Relaxed structures from a DFT study of a neutral S atom on Si's site in clean Si(001)-2×1, with its top two layers of Ge

They can include metastable forms and reference structures, such as a clean host or a free molecule. Learned potentials proposed many of the starting structures, and made any amorphous part.

A slab (Ge32H32SSi191), relaxed in r2SCAN+rVV10 with the first 64 atoms held:
256
Lattice="15.3748 0 0 0 15.3748 0 0 0 32.5" pbc="T T F"
H 1.133 1.922 6
H 2.711 1.922 6
H 4.977 1.922 6
H 6.554 1.922 6
H 8.82 1.922 6
H 10.398 1.922 6
H 12.664 1.922 6
H 14.242 1.922 6
H 1.133 5.766 6
H 2.711 5.766 6
H 4.977 5.766 6
H 6.554 5.766 6
H 8.82 5.766 6
H 10.398 5.766 6
H 12.664 5.766 6
H 14.242 5.766 6
H 1.133 9.609 6
H 2.711 9.609 6
H 4.977 9.609 6
H 6.554 9.609 6
H 8.82 9.609 6
H 10.398 9.609 6
H 12.664 9.609 6
H 14.242 9.609 6
H 1.133 13.453 6
H 2.711 13.453 6
H 4.977 13.453 6
H 6.554 13.453 6
H 8.82 13.453 6
H 10.398 13.453 6
H 12.664 13.453 6
H 14.242 13.453 6
Si 0 1.922 6.968
Si 3.844 1.922 6.968
Si 7.687 1.922 6.968
Si 11.531 1.922 6.968
Si 0 5.766 6.968
Si 3.844 5.766 6.968
Si 7.687 5.766 6.968
Si 11.531 5.766 6.968
Si 0 9.609 6.968
Si 3.844 9.609 6.968
Si 7.687 9.609 6.968
Si 11.531 9.609 6.968
Si 0 13.453 6.968
Si 3.844 13.453 6.968
Si 7.687 13.453 6.968
Si 11.531 13.453 6.968
Si 0 0 8.327
Si 3.844 0 8.327
Si 7.687 0 8.327
Si 11.531 0 8.327
Si 0 3.844 8.327
Si 3.844 3.844 8.327
Si 7.687 3.844 8.327
Si 11.531 3.844 8.327
Si 0 7.687 8.327
Si 3.844 7.687 8.327
Si 7.687 7.687 8.327
Si 11.531 7.687 8.327
Si 0 11.531 8.327
Si 3.844 11.531 8.327
Si 7.687 11.531 8.327
Si 11.531 11.531 8.327
Si 1.921 0 9.681
Si 5.766 -0.001 9.686
Si 9.61 0 9.681
Si 1.921 3.843 9.682
Si 5.765 3.843 9.686
Si 9.61 3.844 9.682
Si 13.453 3.844 9.688
Si 1.921 7.689 9.681
Si 5.766 7.688 9.686
Si 9.61 7.688 9.682
Si 13.453 7.689 9.687
Si 1.921 11.532 9.681
Si 5.765 11.532 9.686
Si 9.61 11.531 9.681
Si 13.453 11.531 9.687
Si 13.453 15.372 9.688
Si 1.919 1.921 11.038
Si 5.766 1.921 11.046
Si 9.612 1.921 11.038
Si 13.453 1.92 11.047
Si 1.92 5.767 11.037
Si 5.766 5.766 11.045
Si 9.611 5.767 11.037
Si 13.453 5.767 11.048
Si 1.92 9.61 11.038
Si 5.766 9.61 11.046
Si 9.611 9.61 11.038
Si 13.453 9.61 11.049
Si 1.92 13.453 11.037
Si 5.766 13.453 11.047
Si 9.611 13.453 11.038
Si 13.453 13.449 11.051
Si 0.003 1.92 12.404
Si 3.836 1.917 12.398
Si 7.695 1.919 12.398
Si 11.528 1.921 12.404
Si 0.005 5.768 12.403
Si 3.837 5.766 12.397
Si 7.694 5.765 12.398
Si 11.526 5.769 12.404
Si 0.005 9.612 12.404
Si 3.838 9.612 12.399
Si 7.693 9.612 12.399
Si 11.526 9.611 12.405
Si 0.007 13.45 12.405
Si 3.837 13.454 12.399
Si 7.695 13.453 12.399
Si 11.525 13.45 12.406
Si 3.831 3.841 13.75
Si 0.004 3.845 13.759
Si 7.701 3.842 13.753
Si 11.527 3.846 13.76
Si 0.005 7.691 13.762
Si 3.831 7.689 13.755
Si 7.696 7.689 13.754
Si 11.521 7.691 13.765
Si 0.012 11.529 13.771
Si 3.834 11.534 13.758
Si 7.7 11.533 13.76
Si 11.522 11.529 13.77
Si 0.007 15.371 13.763
Si 3.834 15.372 13.761
Si 7.697 15.373 13.759
Si 11.524 15.373 13.763
Si 13.453 -0.001 15.106
Si 1.921 3.838 15.128
Si 5.765 3.831 15.081
Si 9.612 3.841 15.132
Si 13.453 3.851 15.109
Si 1.92 7.692 15.137
Si 5.764 7.69 15.091
Si 9.603 7.691 15.139
Si 13.451 7.693 15.108
Si 1.931 11.531 15.148
Si 5.767 11.544 15.094
Si 9.606 11.53 15.149
Si 13.454 11.537 15.11
Si 1.921 15.37 15.138
Si 5.767 15.37 15.099
Si 9.609 15.371 15.137
Si 5.767 1.918 16.445
Si 5.761 5.755 16.421
Si 5.764 9.619 16.435
Si 1.919 1.92 16.498
Si 9.615 1.919 16.498
Si 13.457 1.924 16.454
Si 1.904 5.765 16.49
Si 9.614 5.767 16.498
Si 13.448 5.775 16.464
Si 1.924 9.604 16.518
Si 9.603 9.604 16.521
Si 13.453 9.615 16.46
Si 1.925 13.453 16.516
Si 5.773 13.454 16.462
Si 9.613 13.454 16.513
Si 13.454 13.456 16.466
Si 3.869 1.908 17.825
Si 7.665 1.912 17.823
Si 11.561 1.922 17.835
Si 15.352 1.926 17.838
Si 3.867 5.729 17.798
Si 7.648 5.723 17.809
Si 11.548 5.779 17.849
Si 15.347 5.77 17.848
Si 3.893 9.629 17.844
Si 7.631 9.634 17.845
Si 11.555 9.619 17.846
Si 15.35 9.623 17.847
Si 7.668 13.449 17.849
Si 3.878 13.457 17.846
Si 11.557 13.461 17.852
Si 15.351 13.456 17.85
Si 3.849 7.653 19.124
Si 7.671 7.658 19.112
Si 3.895 0.005 19.209
Si 7.666 0.005 19.194
Si 11.583 0.013 19.211
Si 15.351 0.009 19.2
Si 3.865 3.829 19.176
Si 7.654 3.823 19.19
Si 11.566 3.845 19.187
Si 15.328 3.845 19.204
Si 11.55 7.706 19.209
Si 15.353 7.701 19.195
Si 3.88 11.543 19.218
Si 7.647 11.539 19.233
Si 11.559 11.536 19.207
Si 15.329 11.539 19.219
Si 1.933 0.01 20.489
Si 9.619 0.012 20.486
Si 1.92 3.848 20.476
Si 9.613 3.84 20.472
S 5.758 7.62 20.482
Si 1.942 7.706 20.506
Si 9.568 7.718 20.494
Si 1.92 11.547 20.496
Si 9.61 11.534 20.509
Si 5.792 0.028 20.632
Si 13.477 0.016 20.644
Si 5.751 3.849 20.593
Si 13.436 3.852 20.636
Si 13.463 7.702 20.646
Si 13.434 11.539 20.649
Si 5.755 11.575 20.663
Si 1.937 1.935 21.815
Si 9.625 1.933 21.827
Si 1.911 5.77 21.8
Si 9.614 5.775 21.773
Si 1.934 9.634 21.831
Si 1.931 13.469 21.83
Si 9.621 13.468 21.818
Si 9.598 9.623 21.862
Si 13.461 1.938 22.027
Si 5.782 1.953 22.014
Si 5.76 5.75 21.98
Si 13.451 5.773 22.012
Si 13.443 9.617 22.035
Si 5.783 13.501 22.048
Si 13.448 13.47 22.019
Si 5.778 9.843 22.234
Ge 3.806 1.817 23.344
Ge 0.066 5.659 23.34
Ge 7.76 5.76 23.277
Ge 11.457 5.894 23.325
Ge 3.787 5.987 23.301
Ge 11.467 13.566 23.347
Ge 11.489 1.78 23.384
Ge 0.077 2.088 23.354
Ge 7.75 2.122 23.358
Ge 3.759 9.541 23.409
Ge 11.466 9.474 23.39
Ge 0.058 9.766 23.356
Ge 0.055 13.345 23.356
Ge 7.778 13.386 23.365
Ge 3.791 13.628 23.375
Ge 7.777 9.85 23.458
Ge 0.981 0.027 24.19
Ge 8.697 0.076 24.203
Ge 10.537 3.844 24.188
Ge 2.931 3.897 24.151
Ge 0.967 7.712 24.212
Ge 8.692 7.77 24.228
Ge 2.829 11.602 24.249
Ge 10.63 11.535 24.343
Ge 0.577 3.888 25.025
Ge 8.15 3.951 25.001
Ge 3.338 0.049 25.05
Ge 3.331 7.713 25.056
Ge 11.057 7.658 25.064
Ge 0.462 11.559 25.05
Ge 8.242 11.651 25.123
Ge 11.054 15.357 25.051

A slab (Ge32H32SSi191), relaxed in r2SCAN+rVV10 with the first 64 atoms held:
256
Lattice="15.3748 0 0 0 15.3748 0 0 0 32.5" pbc="T T F"
H 1.133 1.922 6
H 2.711 1.922 6
H 4.977 1.922 6
H 6.554 1.922 6
H 8.82 1.922 6
H 10.398 1.922 6
H 12.664 1.922 6
H 14.242 1.922 6
H 1.133 5.766 6
H 2.711 5.766 6
H 4.977 5.766 6
H 6.554 5.766 6
H 8.82 5.766 6
H 10.398 5.766 6
H 12.664 5.766 6
H 14.242 5.766 6
H 1.133 9.609 6
H 2.711 9.609 6
H 4.977 9.609 6
H 6.554 9.609 6
H 8.82 9.609 6
H 10.398 9.609 6
H 12.664 9.609 6
H 14.242 9.609 6
H 1.133 13.453 6
H 2.711 13.453 6
H 4.977 13.453 6
H 6.554 13.453 6
H 8.82 13.453 6
H 10.398 13.453 6
H 12.664 13.453 6
H 14.242 13.453 6
Si 0 1.922 6.968
Si 3.844 1.922 6.968
Si 7.687 1.922 6.968
Si 11.531 1.922 6.968
Si 0 5.766 6.968
Si 3.844 5.766 6.968
Si 7.687 5.766 6.968
Si 11.531 5.766 6.968
Si 0 9.609 6.968
Si 3.844 9.609 6.968
Si 7.687 9.609 6.968
Si 11.531 9.609 6.968
Si 0 13.453 6.968
Si 3.844 13.453 6.968
Si 7.687 13.453 6.968
Si 11.531 13.453 6.968
Si 0 0 8.327
Si 3.844 0 8.327
Si 7.687 0 8.327
Si 11.531 0 8.327
Si 0 3.844 8.327
Si 3.844 3.844 8.327
Si 7.687 3.844 8.327
Si 11.531 3.844 8.327
Si 0 7.687 8.327
Si 3.844 7.687 8.327
Si 7.687 7.687 8.327
Si 11.531 7.687 8.327
Si 0 11.531 8.327
Si 3.844 11.531 8.327
Si 7.687 11.531 8.327
Si 11.531 11.531 8.327
Si 1.922 0.003 9.685
Si 5.765 0.001 9.686
Si 9.609 0.001 9.682
Si 13.454 0.001 9.686
Si 1.922 3.844 9.682
Si 5.765 3.844 9.686
Si 9.609 3.843 9.681
Si 13.453 3.843 9.686
Si 1.922 7.684 9.681
Si 5.766 7.686 9.686
Si 9.609 7.686 9.681
Si 13.453 7.686 9.685
Si 1.922 11.531 9.684
Si 5.765 11.532 9.687
Si 9.609 11.532 9.682
Si 13.453 11.532 9.687
Si 1.922 1.927 11.043
Si 5.764 1.923 11.047
Si 9.609 1.923 11.039
Si 13.454 1.923 11.047
Si 1.922 5.764 11.04
Si 5.764 5.765 11.047
Si 9.609 5.765 11.037
Si 13.454 5.765 11.047
Si 1.922 9.604 11.037
Si 5.764 9.607 11.045
Si 9.609 9.607 11.035
Si 13.454 9.607 11.044
Si 1.922 13.454 11.041
Si 5.763 13.455 11.047
Si 9.609 13.454 11.038
Si 13.455 13.455 11.047
Si 0.003 1.927 12.406
Si 3.841 1.927 12.406
Si 7.691 1.922 12.4
Si 11.527 1.923 12.401
Si 0.005 5.763 12.403
Si 3.839 5.763 12.404
Si 7.692 5.763 12.399
Si 11.526 5.764 12.4
Si 0.005 9.603 12.399
Si 3.838 9.603 12.4
Si 7.692 9.607 12.396
Si 11.527 9.608 12.396
Si 0.005 13.455 12.405
Si 3.838 13.456 12.405
Si 7.691 13.457 12.399
Si 11.527 13.458 12.399
Si 7.694 11.531 13.75
Si 11.528 11.531 13.75
Si 0.009 0.005 13.764
Si 3.833 0.006 13.765
Si 7.693 0.003 13.762
Si 11.523 0.004 13.762
Si 0.005 3.848 13.771
Si 3.843 3.848 13.771
Si 7.697 3.843 13.761
Si 11.527 3.844 13.761
Si 0.005 7.683 13.764
Si 3.833 7.683 13.765
Si 7.691 7.685 13.756
Si 11.522 7.686 13.757
Si 0.012 11.525 13.754
Si 3.834 11.525 13.753
Si 1.921 0.006 15.144
Si 5.763 0.006 15.105
Si 9.607 0.006 15.137
Si 13.453 0.007 15.104
Si 1.924 3.843 15.14
Si 5.778 3.846 15.117
Si 9.612 3.835 15.133
Si 13.447 3.849 15.118
Si 1.918 7.683 15.141
Si 5.767 7.68 15.106
Si 9.605 7.685 15.128
Si 13.446 7.681 15.105
Si 1.923 11.526 15.132
Si 5.765 11.526 15.09
Si 9.612 11.54 15.117
Si 13.458 11.526 15.092
Si 5.756 9.605 16.447
Si 13.458 9.604 16.449
Si 5.754 13.446 16.436
Si 13.465 13.448 16.436
Si 1.923 1.93 16.515
Si 5.774 1.924 16.47
Si 9.612 1.924 16.513
Si 13.451 1.926 16.468
Si 1.92 5.761 16.508
Si 5.776 5.769 16.478
Si 9.608 5.76 16.491
Si 13.442 5.774 16.48
Si 1.919 9.607 16.503
Si 9.606 9.618 16.475
Si 1.923 13.448 16.494
Si 9.61 13.453 16.491
Si 3.875 1.927 17.849
Si 3.868 5.76 17.844
Si 15.348 5.759 17.848
Si 3.867 9.608 17.837
Si 7.666 9.642 17.814
Si 11.544 9.639 17.814
Si 15.347 9.612 17.841
Si 3.866 13.445 17.829
Si 7.65 13.445 17.806
Si 15.355 13.448 17.828
Si 11.57 13.454 17.806
Si 7.673 1.929 17.858
Si 11.554 1.93 17.854
Si 15.348 1.933 17.851
Si 7.693 5.748 17.862
Si 11.523 5.754 17.862
Si 3.881 3.849 19.217
Si 11.548 3.842 19.242
Si 15.314 3.851 19.227
Si 3.907 7.684 19.19
Si 7.666 7.718 19.156
Si 11.558 7.72 19.166
Si 15.327 7.685 19.19
Si 3.873 11.527 19.196
Si 7.628 11.546 19.192
Si 11.561 11.549 19.181
Si 15.324 11.534 19.199
Si 7.66 15.348 19.171
Si 3.89 15.366 19.186
Si 11.6 15.357 19.177
Si 15.355 15.369 19.183
Si 7.654 3.84 19.252
S 9.607 7.718 20.363
Si 9.596 11.481 20.448
Si 9.632 15.229 20.418
Si 9.603 3.718 20.543
Si 1.913 3.846 20.489
Si 1.931 7.689 20.479
Si 1.911 11.528 20.477
Si 1.935 15.372 20.471
Si 5.801 7.69 20.649
Si 5.748 11.517 20.638
Si 13.43 11.531 20.625
Si 5.781 15.355 20.606
Si 13.484 15.366 20.62
Si 5.759 3.855 20.669
Si 13.424 3.853 20.674
Si 13.439 7.69 20.652
Si 9.647 1.732 21.743
Si 1.925 1.915 21.811
Si 1.925 5.771 21.817
Si 1.92 9.609 21.816
Si 9.582 9.555 21.752
Si 9.614 13.368 21.824
Si 1.921 13.452 21.806
Si 5.75 1.893 21.986
Si 13.45 1.899 22.011
Si 5.795 9.602 22.029
Si 13.432 9.616 22.008
Si 5.76 13.449 22.003
Si 13.446 13.452 22.007
Si 5.804 5.78 22.057
Si 13.412 5.786 22.06
Si 9.617 5.093 22.423
Ge 7.769 1.906 23.242
Ge 11.451 1.751 23.298
Ge 0.054 2.056 23.347
Ge 0.054 5.645 23.345
Ge 7.801 9.438 23.312
Ge 11.422 9.389 23.274
Ge 3.799 9.469 23.349
Ge 0.042 9.739 23.347
Ge 0.053 13.318 23.345
Ge 7.734 13.285 23.342
Ge 3.786 13.587 23.348
Ge 3.79 1.784 23.354
Ge 3.795 5.924 23.357
Ge 11.483 13.574 23.376
Ge 7.724 6.103 23.485
Ge 11.509 6.103 23.515
Ge 10.5 11.489 24.06
Ge 0.972 0 24.186
Ge 2.886 3.855 24.179
Ge 0.973 7.694 24.2
Ge 2.871 11.526 24.179
Ge 8.709 15.298 24.217
Ge 10.864 3.877 24.34
Ge 8.437 3.923 24.447
Ge 8.178 11.374 24.858
Ge 0.516 3.851 25.025
Ge 0.505 11.529 25.03
Ge 3.336 15.37 25.041
Ge 11.075 0.002 25.058
Ge 3.344 7.701 25.057
Ge 8.279 7.817 25.128
Ge 10.91 7.834 25.161

A slab (Ge32H32SSi191), relaxed in r2SCAN+rVV10 with the first 64 atoms held:
256
Lattice="15.3748 0 0 0 15.3748 0 0 0 32.5" pbc="T T F"
H 1.133 1.922 6
H 2.711 1.922 6
H 4.977 1.922 6
H 6.554 1.922 6
H 8.82 1.922 6
H 10.398 1.922 6
H 12.664 1.922 6
H 14.242 1.922 6
H 1.133 5.766 6
H 2.711 5.766 6
H 4.977 5.766 6
H 6.554 5.766 6
H 8.82 5.766 6
H 10.398 5.766 6
H 12.664 5.766 6
H 14.242 5.766 6
H 1.133 9.609 6
H 2.711 9.609 6
H 4.977 9.609 6
H 6.554 9.609 6
H 8.82 9.609 6
H 10.398 9.609 6
H 12.664 9.609 6
H 14.242 9.609 6
H 1.133 13.453 6
H 2.711 13.453 6
H 4.977 13.453 6
H 6.554 13.453 6
H 8.82 13.453 6
H 10.398 13.453 6
H 12.664 13.453 6
H 14.242 13.453 6
Si 0 1.922 6.968
Si 3.844 1.922 6.968
Si 7.687 1.922 6.968
Si 11.531 1.922 6.968
Si 0 5.766 6.968
Si 3.844 5.766 6.968
Si 7.687 5.766 6.968
Si 11.531 5.766 6.968
Si 0 9.609 6.968
Si 3.844 9.609 6.968
Si 7.687 9.609 6.968
Si 11.531 9.609 6.968
Si 0 13.453 6.968
Si 3.844 13.453 6.968
Si 7.687 13.453 6.968
Si 11.531 13.453 6.968
Si 0 0 8.327
Si 3.844 0 8.327
Si 7.687 0 8.327
Si 11.531 0 8.327
Si 0 3.844 8.327
Si 3.844 3.844 8.327
Si 7.687 3.844 8.327
Si 11.531 3.844 8.327
Si 0 7.687 8.327
Si 3.844 7.687 8.327
Si 7.687 7.687 8.327
Si 11.531 7.687 8.327
Si 0 11.531 8.327
Si 3.844 11.531 8.327
Si 7.687 11.531 8.327
Si 11.531 11.531 8.327
Si 1.922 0.003 9.685
Si 5.765 0.001 9.686
Si 9.609 0.001 9.682
Si 13.453 0.001 9.686
Si 1.922 3.844 9.682
Si 5.766 3.843 9.686
Si 9.609 3.843 9.681
Si 13.453 3.843 9.686
Si 1.922 7.684 9.681
Si 5.765 7.686 9.685
Si 9.609 7.686 9.681
Si 13.453 7.686 9.686
Si 1.922 11.531 9.684
Si 5.765 11.532 9.687
Si 9.609 11.532 9.682
Si 13.453 11.532 9.687
Si 1.922 1.927 11.044
Si 5.764 1.923 11.047
Si 9.609 1.923 11.039
Si 13.454 1.923 11.047
Si 1.922 5.764 11.04
Si 5.765 5.765 11.046
Si 9.609 5.765 11.037
Si 13.454 5.765 11.047
Si 1.922 9.604 11.037
Si 5.764 9.607 11.044
Si 9.609 9.608 11.035
Si 13.454 9.607 11.045
Si 1.922 13.454 11.041
Si 5.763 13.455 11.047
Si 9.609 13.455 11.038
Si 13.455 13.455 11.047
Si 0.003 1.927 12.406
Si 3.841 1.927 12.406
Si 7.691 1.922 12.401
Si 11.527 1.923 12.401
Si 0.004 5.763 12.404
Si 3.839 5.764 12.403
Si 7.692 5.763 12.4
Si 11.526 5.763 12.399
Si 0.006 9.602 12.4
Si 3.839 9.604 12.399
Si 7.692 9.607 12.396
Si 11.527 9.608 12.397
Si 0.006 13.456 12.405
Si 3.838 13.456 12.405
Si 7.691 13.457 12.399
Si 11.527 13.458 12.399
Si 7.69 11.531 13.75
Si 11.524 11.532 13.75
Si 0.011 0.006 13.765
Si 3.836 0.006 13.764
Si 7.696 0.003 13.763
Si 11.526 0.004 13.762
Si 0.001 3.847 13.771
Si 3.839 3.849 13.771
Si 7.691 3.843 13.761
Si 11.522 3.844 13.761
Si 0.01 7.682 13.765
Si 3.838 7.683 13.763
Si 7.696 7.685 13.757
Si 11.528 7.685 13.756
Si 0.01 11.525 13.753
Si 3.831 11.526 13.754
Si 1.924 0.006 15.144
Si 5.766 0.007 15.105
Si 9.612 0.006 15.137
Si 13.455 0.006 15.105
Si 1.92 3.843 15.14
Si 5.771 3.849 15.118
Si 9.606 3.835 15.133
Si 13.441 3.847 15.118
Si 1.926 7.683 15.141
Si 5.772 7.681 15.105
Si 9.613 7.686 15.128
Si 13.452 7.679 15.106
Si 1.92 11.526 15.132
Si 5.761 11.526 15.092
Si 9.606 11.541 15.116
Si 13.454 11.526 15.09
Si 5.76 9.604 16.448
Si 13.462 9.605 16.446
Si 5.753 13.448 16.436
Si 13.464 13.446 16.436
Si 1.921 1.93 16.516
Si 5.768 1.926 16.468
Si 9.606 1.925 16.513
Si 13.444 1.925 16.469
Si 1.924 5.761 16.507
Si 5.777 5.773 16.48
Si 9.61 5.76 16.49
Si 13.443 5.77 16.479
Si 1.925 9.606 16.503
Si 9.612 9.618 16.475
Si 1.921 13.448 16.494
Si 9.609 13.453 16.491
Si 15.344 1.928 17.849
Si 3.871 5.758 17.848
Si 15.352 5.761 17.844
Si 3.871 9.611 17.841
Si 7.673 9.64 17.813
Si 11.552 9.643 17.814
Si 15.352 9.609 17.836
Si 3.864 13.447 17.829
Si 11.569 13.445 17.806
Si 15.353 13.445 17.829
Si 7.648 13.456 17.807
Si 3.871 1.932 17.851
Si 7.664 1.932 17.855
Si 11.546 1.929 17.858
Si 11.525 5.748 17.863
Si 7.696 5.755 17.862
Si 3.905 3.849 19.227
Si 7.672 3.844 19.244
Si 15.338 3.849 19.216
Si 3.892 7.684 19.191
Si 7.66 7.721 19.165
Si 11.551 7.718 19.156
Si 15.313 7.686 19.189
Si 3.894 11.533 19.199
Si 11.591 11.546 19.192
Si 15.347 11.528 19.195
Si 7.657 11.55 19.18
Si 11.559 15.348 19.171
Si 3.864 15.369 19.185
Si 7.618 15.358 19.178
Si 15.329 15.366 19.186
Si 11.565 3.84 19.252
S 9.611 7.718 20.361
Si 9.621 11.478 20.444
Si 9.587 15.227 20.419
Si 9.618 3.716 20.546
Si 1.931 3.844 20.488
Si 1.913 7.689 20.48
Si 1.933 11.526 20.477
Si 1.909 15.371 20.472
Si 13.418 7.692 20.648
Si 5.788 11.53 20.625
Si 13.471 11.52 20.638
Si 5.735 15.366 20.621
Si 13.438 15.356 20.606
Si 5.795 3.854 20.674
Si 13.459 3.858 20.668
Si 5.781 7.69 20.653
Si 9.573 1.729 21.745
Si 1.92 1.915 21.813
Si 1.918 5.768 21.815
Si 1.927 9.608 21.819
Si 9.636 9.554 21.75
Si 9.607 13.364 21.82
Si 1.924 13.451 21.806
Si 5.77 1.899 22.013
Si 13.469 1.896 21.985
Si 5.789 9.616 22.01
Si 13.427 9.605 22.029
Si 5.775 13.45 22.007
Si 13.458 13.452 22.003
Si 5.807 5.786 22.061
Si 13.413 5.784 22.057
Si 9.603 5.091 22.428
Ge 11.453 1.915 23.245
Ge 7.769 1.747 23.299
Ge 3.791 2.06 23.349
Ge 3.787 5.655 23.344
Ge 7.8 9.389 23.278
Ge 11.418 9.442 23.308
Ge 0.047 9.469 23.35
Ge 3.805 9.744 23.349
Ge 3.792 13.321 23.344
Ge 11.483 13.291 23.339
Ge 0.058 13.586 23.347
Ge 0.054 1.784 23.354
Ge 0.048 5.926 23.357
Ge 7.74 13.57 23.374
Ge 7.707 6.094 23.524
Ge 11.49 6.116 23.482
Ge 8.723 11.486 24.066
Ge 2.872 0.003 24.184
Ge 0.959 3.857 24.176
Ge 2.871 7.702 24.206
Ge 0.973 11.526 24.181
Ge 10.513 15.306 24.216
Ge 8.358 3.871 24.345
Ge 10.787 3.932 24.452
Ge 11.047 11.378 24.857
Ge 3.328 3.857 25.024
Ge 3.34 11.533 25.032
Ge 0.508 15.37 25.04
Ge 0.499 7.701 25.059
Ge 10.936 7.826 25.129
Ge 8.146 15.372 25.057
Ge 8.306 7.831 25.163
